PBEsol+DMFT predicts that Ni2Pt5Co2Fe (space group #10) has a largest lasting moment of a d shell in the paramagnet of 2.643 μB and a largest instantaneous moment of a d shell of 2.857 μB.
In experiments on undoped ZnGeP2 (chalcopyrite, I-42d), the band gap is 2.2 eV (0 K, direct). DD-RSH-CAM gives Nb substituting for Ge in chalcopyrite ZnGeP2 (space group I-42d) (1 in 8) (remark: doubtful) a computed widest gap near the Fermi level of 0.895 eV.
DFT (PBEsol) predicts that SnCd2HgS4 (space group I-4) (remark: doubtful: the cell and its end members may not have kept one structure) has an energy of mixing from SnHg3S4 and SnCd3S4 in the I-42m structure of 1.474 meV/atom.
r2SCAN meta-GGA predicts that the (010) face of Zr2MnIn2Se6 (space group #12) (film 11.3 angstroms in thickness) has a net magnetic moment of 0.45 μB per atom.
r2SCAN+SOC gives Sc6Ir5Pt (space group Cmmm) a formation energy of -1.14 eV per atom.
r2SCAN+rVV10 predicts that indium-site calcium (Ca_{In}) in thortveitite-type indium digermanate (space group #12) (substituted fraction x = 1/6) has a substitution energy of -1.22 eV.
DFT-LDA gives a substitutional B impurity at the Zn site in kesterite-type Cu$_2$ZnGeTe$_4$ (substituted fraction x = 1/5) (remark: doubtful: it includes the strain energy of another functional's geometry) a substitution energy of 1.79 eV.
DFT (PBEsol) gives a film with its surfaces parallel to the (110) planes of Co2TiSi (thickness t ≈ 8 Å) (remark: doubtful) a net magnetic moment of 0.04 μB per atom.